Calculations on the decomposition of chemisorbed or physisorbed Hf(NH)F to surface-bound Hf(NH) and F on Hf/N-terminated HfN(100) with harmonic transition-state theory on rev-vdW-DF2 (remark: this method missed its lab check on barriers) yield a log10 of the rate constant of the forward reaction in s⁻¹ at 200 °C of -2.2, a log10 of the rate constant of the forward reaction in s⁻¹ at 300 °C of 0.4, a log10 of the rate constant of the forward reaction in s⁻¹ at 400 °C of 2.3 and a log10 of the reverse rate coefficient in s⁻¹ per surface site at 300 °C, for unit coverages of the reacting species of 6.7.
With r²SCAN, we obtain for a Zn atom (bonded to 4 O; to 5 O without the defect; 2.35 Å from the defect) at an O vacancy with one H 2.6 Å away (charge +1; as H on metal; the missing O was bonded to 1 In and 3 Zn; the metals nearest to the vacant site are Zn at 2.4 Å, Zn at 2.6 Å, Zn at 2.7 Å, In at 2.9 Å and Zn at 3.1 Å) in amorphous In-Zn oxide (In:Zn = 1:5) (remark: such values missed their lab check; a learned potential made the glass; includes a lasting rearrangement of the glass; the sign means little, as η is near 1) a ⁶⁷Zn quadrupole coupling constant (C_Q) of 18.6 MHz and an asymmetry parameter of the nuclear quadrupole interaction of 0.96.
Calculations on an O atom (neighbours Ga at 1.81 Å (which has 5 O), Ga at 1.84 Å (4 O), Ga at 2.31 Å (6 O)) in amorphous In-Ga oxide (In:Ga = 1:5) (defect-free, quenched sample 2, 1 eV broadening, energy scale calibrated to ZnO's measured peak) with LAK with a full core hole on r2SCAN geometries (remark: not checked against measurements; a learned potential made the glass) yield a σ_peak (O K-edge absorption, 1st of 2 peaks) of 0.97 Mb and a cross section at the 2nd of 2 maxima in the O K-edge NEXAFS of 0.92 Mb.
With r²SCAN, we obtain for V migration by the vacancy mechanism in RhAl in Pm-3m (on Al's site, paired with a vacancy of Al) (remark: this method missed its lab check) an extrinsic diffusion activation energy (fixed vacancy concentration) of 2.81 eV.
Calculations on SiHF2-SiH3 + OH⁻ + N(CH3)4⁺ (aqueous Si–Si cleavage, Si cluster model) (associative mechanism, 3 additional explicit waters, preformed etchant complex at 1 mol/L) with ωB97M-V/C-PCM//B3LYP-D4 (remark: this method missed its lab check; the change with temperature is unreliable) yield a log10 k (Eyring, per bond, k in s⁻¹, 80 °C, 1 M preassociated etchant) of 5.9.
Calculations on Ge on Hf's site near the interface of monoclinic HfO2(001) on amorphous SiO2 (d = 0.5 Å from interface 2 into the monoclinic HfO2 layer, site with 7 O nearest neighbours) with HSE06 (remark: one site in one model; a metastable level; includes a wider rearrangement of the stack; this method missed its lab check) yield a (+1/0) charge transition level above the VBM of monoclinic HfO2 of 0.64 eV, an E_CBM(monoclinic HfO2) − ε(+1/0) of 5.05 eV, an Et − Ev (+1/0), a-SiO2 of 1.25 eV and a CTL (+1/0) depth below the a-SiO2 CBM of 6.22 eV.
Calculations on the band of the Ge-O stretch of OH bonded to Ge (mixed with the motion of the slab's own bonds; the lower in wavenumber of 2 such; one mode per cell) at the reacting site after the step Ge-O-H* + Hf(NMe2)4 → Ge-O-Hf(NMe2)3* + HNMe2 (earlier: GeCl4 binds at O-H and loses Cl as HCl, then H2O replaces the grafted group's Cl with OH, releasing HCl (three times)) on α-cristobalite SiO2(101) with 4.9 single silanols per nm² (1.6 nm² cell) with PBEsol (remark: such values missed their lab check in r2SCAN+rVV10; the product may have lower forms; less sure, as it couples to atoms that were held) yield a harmonic frequency of 699 cm⁻¹.
With r²SCAN, we obtain for a Ga atom (bonded to 4 O; 3.45 Å from the defect) at an O vacancy (charge 0; the missing O was bonded to 2 In and 2 Ga; nearest metals Ga at 1.7 Å, In at 2.3 Å, Ga at 2.4 Å, In at 2.5 Å and Ga at 3.5 Å) in indium gallium oxide (amorphous, 3 In per 1 Ga) (remark: such values missed their lab check; a learned potential made the glass; the structure isn't a minimum in HSE06; it may ionize in a larger cell) a ⁷¹Ga NMR quadrupolar coupling parameter C_Q of 13.5 MHz and an asymmetry parameter of the nuclear quadrupole interaction of 0.43.
With PBEsol on rescaled r2SCAN geometries, we obtain for a free-standing 0.45 nm diameter [001] nanowire of Pt2Si in I4/mmm (6 atoms per repeat, as Pt4Si2) (remark: not checked against measurements; partly reconstructed from the ideal cut) an energy per atom relative to the bulk crystal at 0 K of 1.579 eV/atom and an excess energy normalized by the nominal surface area at 0 K of 1.83 J/m².
With PBEsol, we obtain for brittle cleavage parallel to the (001) crystallographic plane of FePd (iron palladium) in P4/mmm (L10-ordered, one face Fe-terminated and the other Pd-terminated, cut across a 1.86 Å interplanar gap) a rigid-body separation energy E_sep at a crack opening of 1.4 Å of 3.330 J/m², a rigid-body separation energy E_sep at a crack opening of 1.9 Å of 4.004 J/m², a rigid-body separation energy E_sep at a crack opening of 2.6 Å of 4.451 J/m², a rigid-body separation energy E_sep at a crack opening of 3.6 Å of 4.629 J/m² and a decohesion energy for complete rigid separation of 4.669 J/m².
Calculations on C–SiCl2 bond scission in cyclo[C(CH3)(SiCl2)CHCHCHCH]* giving (MeCp)* + SiCl2* on Si-terminated HfSi(210) (lattice axes b < c < a) with RPBE//rev-vdW-DF2 (remark: not checked against measurements) yield a reaction energy with each species adsorbed separately of -0.79 eV.
With r2SCAN ΔSCF on r2SCAN+rVV10 geometries, we obtain for an O atom (bonded to H and C, and to Hf of the surface; donating an H bond to Cl) of intact adsorbed MeOH on chlorinated m-HfO2(-111) slab with Cl densities of 2.3 nm⁻² (terminal) and 6.9 nm⁻² (bridging) (adsorbate coverage of 0.76 per nm²) (remark: its lab check passed, but had no case like this) an O 1s core-level binding energy (CLBE, from the surface's pre-adsorption vacuum level, aligned to one measured peak) of 538.93 eV, an O 1s binding energy shift relative to the substrate peak of 1.88 eV, an O 1s initial-state shift vs. the substrate line of 0.50 eV and a final-state component of the O 1s CLS (referenced to the substrate line) of 1.38 eV.
With ωB97X-D3(BJ), we obtain for the gas-phase ligand exchange TaH2Cl3 + BH3 → TaH3Cl2 + BH2Cl a r_Ta–H (new bond in product 1) of 1.73 Å, a Mayer's bond order for the new tantalum-hydrogen bond in the first-listed product of 0.95 and a net atomic charge of Ta in the first product by Hirshfeld partitioning of 0.52 e.
With r²SCAN, we obtain for an O atom (bonded to 3 In and 1 Ga; 3.31 Å from the defect) at interstitial H (charge -1; as a hydroxyl; nearest metals In at 2.6 Å, Ga at 2.7 Å, In at 2.8 Å, Ga at 2.8 Å and In at 2.8 Å) in amorphous In-Ga-Zn-O (In:Ga:Zn = 2:2:1) (remark: such values missed their lab check; a learned potential made the glass; metals trap two of the electrons, and in HSE06 such forms are almost never as stable as charge +1; includes a lasting rearrangement of the glass) a nuclear quadrupole coupling constant C_Q of ¹⁷O of 2.43 MHz and an asymmetry parameter of the nuclear quadrupole interaction of 0.89.
With r2SCAN + one-dimensional multiphonon theory with HSE06 coupling, we obtain for Pd incorporated on the Zr sublattice (Pd_Zr) in monoclinic zirconium dioxide (spin magnetic moments of 0 and 1 μB in charge states 0 and -1, respectively) (remark: the host also self-traps holes; other routes probably dominate; such values missed their lab check badly, and real capture can be far faster) a hole capture cross-section σp at 300 K via direct multiphonon emission, defect charge q = -1 before capture of 7.4e-18 cm².
Calculations on rutile GeO2 (P42/mnm) with Cl on 1.04% of the O sites (7.5×10²⁰ cm⁻³) (periodic array of neutral dopants, at the undoped r2SCAN lattice, no spin-orbit coupling) with LAK on r2SCAN geometries (remark: not checked against measurements) yield a valence-band shift ΔEv relative to the undoped crystal, aligned at the host cores of -0.016 eV, a spectral weight retained by the valence band edge of 98 %, a fraction of the valence band edge state on chlorine of 0.6 %, a doping-induced conduction band edge shift (aligned at the host cores) of -0.021 eV, a remaining spectral weight at the bottom of the conduction band of 99 % and a fraction of the conduction band edge state on chlorine of 0.7 %.
Calculations on Ta incorporated on the Al sublattice (Ta_Al) in corundum (aluminum oxide) (defect conc. 1E20/cm³, zero charge, 2 unpaired e⁻, directional avg.) with PBEsol (partly with r2SCAN force constants) + T-matrix and Boltzmann transport (remark: the same calculation in r2SCAN missed its lab check; leaves out scattering by the defect's spin or reorientation; may not be converged in the phonon mesh; sensitive to a small gap between the defect's levels) yield a lattice thermal conductivity (LTC) at T = 200 K of 33.7 W/m-K, a lattice thermal conductivity (LTC) at T = 400 K of 17.8 W/m-K and a lattice thermal conductivity (LTC) at T = 600 K of 12.6 W/m-K.
Calculations on one Re atom on free-standing monolayer 1T-SnS2 with one S vacancy in the upper face with RPBE on r2SCAN+rVV10 geometries (remark: the same calculation in r2SCAN+rVV10 missed its lab check) yield a relative energy of the permeation transition state (reference: isolated atom) of -3.18 eV and an energy relative to an adatom on the pristine sheet at the transition state for passing through of 1.27 eV.
With G0W0@ωB97X-D3(BJ)//ωB97X-D3(BJ), we obtain for gaseous GeH2(OMe2) (name: (dimethyl ether)dihydridogermanium) an ionisation energy of occupied level 7, counted from the highest, degenerate levels grouped of 15.7 eV, an ionisation energy of occupied level 8, counted from the highest, degenerate levels grouped of 17.3 eV, an ionisation energy of occupied level 9, counted from the highest, degenerate levels grouped of 17.4 eV and an ionisation energy of occupied level 10, counted from the highest, degenerate levels grouped of 18.2 eV.
Calculations on a Ga dangling bond (backed by three N) with added NH2 near the interface of Al2SiO5 on GaN(0001) (0.8 Å into the GaN from interface 1, the Ga face, (0001), of GaN against Al2SiO5) with r²SCAN (remark: one site in one model; the site was built around H, so may be tight; a lower structure may be missing; its depth differs with its charge; not checked against measurements) yield a binding energy (positive if bound) relative to a free NH2 radical, charge +1 before and after of 0.47 eV.
Calculations on one Cl atom captured by the Ti monovacancy in Ti2AlC in P63/mmc (Cl with 3 Ti neighbors, one Al vacates its site to form the antisite Al_Ti, incl. vacancy formation, μ_Cl from the HCl/H2 couple, μ_Ti from pure Ti) with PBEsol on rescaled r2SCAN geometries (remark: not checked against measurements) yield a dissolution energy neglecting zero-point vibrations of 2.44 eV and a ZPE-corrected solution energy (ZPE from r2SCAN) of 2.43 eV.
With r2SCAN+rVV10, we obtain for the reaction Ti-O + HCl → Ti-Cl + H-O of one molecule with one Ti-O bond in amorphous SrTiO3 network (at a representative 1.83 Å Ti–O bond, attacked Ti coordinated by 5 O, leaving O by 2 Ti and 2 Sr at 90°, 94° and 129° to the bond) (remark: a learned potential made the glass; the molecule falls apart with no barrier; the attacked bond doesn't fully break) a calculated Eg(Γ) of the product cell of 3.51 eV.
With DD-r2SCAN, we obtain for Ag incorporated on the In sublattice (Ag_In) in ZB indium phosphide (spin magnetic moments of 1 and 0 μB in charge states -1 and -2, respectively) (remark: such values missed their lab check) a reorganization energy in charge state -1, from the optimized geometry of charge state -2 of 0.12 eV, an electron–phonon coupling strength (Huang–Rhys factor) in charge state -1, from the geometry of charge state -2 of 7.9, a 1D effective phonon energy ħΩ, charge -1, -1/-2 CCD of 12 meV, a reorganization energy in charge state -2, from the optimized geometry of charge state -1 of 0.13 eV, an electron–phonon coupling strength (Huang–Rhys factor) in charge state -2, from the geometry of charge state -1 of 8.4 and a 1D effective phonon energy ħΩ, charge -2, -1/-2 CCD of 13 meV.
With RPBE//rev-vdW-DF2, we obtain for NO_ad on the ruthenium (0001) facet already bearing Cp ligands at a surface density of 1.9 nm⁻² (A = 1.59 nm²) (remark: the same calculation in rev-vdW-DF2 missed its lab check on clean surfaces; the clean surface's cell may differ in width) an E_ads − E_ads(clean surface), positive if weaker of -0.03 eV.
Calculations on the removal of one surface atom as SiCl4(g) on OH-terminated Si(111) face (OH:Si = 1:1 in the top layer) after 7.8 OH per nm² are replaced by Cl (cell area 1.15 nm²) with RPBE//r2SCAN+rVV10 (remark: not checked against measurements; an upper bound; its electronic state is in doubt) yield an energy required for removal at the least strongly held site found, any ligands being taken from the surface of 4.55 eV.
Calculations on Al-site Mg near the a-Al2O3/a-InGaZnO4 interface (within a-Al2O3, 0.5 Å beyond interface 2, first shell of 4 O) with HISS (remark: one site in one model; a metastable level in HSE06; not converged with the cell's size; the same calculation in HSE06 missed its lab check) yield an Et − Ev (0/-1), a-InGaZnO4 of 1.52 eV.
With optB88-vdW//rev-vdW-DF2, we obtain for the reaction AlH(dmap)* → Al(dmap)* + H* on Al-terminated NiAl(100) (dmap: 1-dimethylamino-2-propoxide) (remark: the same calculation in rev-vdW-DF2 missed its lab check) a barrier height from the adsorbed reactant to the transition state of 0.38 eV.
Calculations on diamond (Fd-3m) with Al on 1.56% of the C sites (2.8×10²¹ cm⁻³) (periodic array of neutral dopants, at the undoped r2SCAN lattice, no spin-orbit coupling) with r²SCAN (remark: not checked against measurements; its carriers are neither clearly free nor bound) yield a dopant-induced shift of the lowest split conduction-band-edge level in the minority spin channel of 0.030 eV, a spectral weight, lowest split CBM level (minority spin) of 45 %, a shift of the second-lowest minority-spin CBM-derived level upon doping of 0.129 eV and a minority-spin spectral weight of the second-lowest level of the split conduction band edge of 48 %.
With LAK on r2SCAN geometries, we obtain for an In atom (bonded to 5 O; 3.54 Å from the defect) at an O vacancy with one H 3.0 Å away (charge -1; as H on metal; the missing O was bonded to 1 In and 3 Zn; the metals nearest to the vacant site are Zn at 1.4 Å, Zn at 1.5 Å, In at 2.1 Å, Zn at 2.5 Å and Zn at 3.2 Å) in indium zinc oxide (amorphous, 1 In per 3 Zn) (remark: such values missed their lab check, which had only other elements; a learned potential made the glass; it may ionize in a larger cell; metals trap two of the electrons, and in HSE06 such forms are almost never as stable as charge +1) a ¹¹⁵In quadrupolar coupling constant C_Q of -172 MHz.
With r²SCAN, we obtain for a Si dangling bond back-bonded to three Si atoms near the HfO2/Si(001) interface (0.7 Å into the Si from interface 2, the lower (001) face of Si against HfO2, total charge 0, reaction: among the atoms of Si-H + HCl, a step that breaks Si-H, O-H and Hf-Cl and forms Si-Cl, Hf-Cl, Hf-H and H-H) (remark: one path at one site in one model; a more direct path may be much lower; not checked against measurements) a saddle-point energy measured from the neutral passivated site and a gas-phase HCl molecule at infinite separation of 1.14 eV.
Calculations on the Zr-F pair (Zr_La–F_O) in hexagonal lanthana in P-3m1 (charge +1, spin 1/2, on the O site with 6 La at a mean 2.73 Å, about C1 symmetry, nucleus: La with 7 O at 2.31 to 2.80 Å, 3.73 Å from the atom with the most spin) with r2SCAN on HSE06 geometries yield a N↑ − N↓ in the atom's Voronoi cell of 0.011 electrons.
Calculations on cyclo[C(CH2)CCHCHCH]* → cyclo[C(CH2)CCCHCH]* + H* on the Al-terminated D0_23-ZrAl3(110) surface with r2SCAN+rVV10//rev-vdW-DF2 (remark: not checked against measurements) yield a reaction energy with each species adsorbed separately of -0.24 eV.